At the HISS level, a Mo atom occupying a Ga lattice site (Mo$_\text{Ga}$) in 3C-gallium phosphide (total magnetization (μB): 2 for q = +1, 1 for q = 0) (remark: such values missed their lab check) shows a 0 K emission peak width (FWHM) for capture of a CBM electron by the +1 charge state of 0.13 eV and a full width at half maximum of the emission band at 0 K for hole capture at charge 0 of 0.13 eV.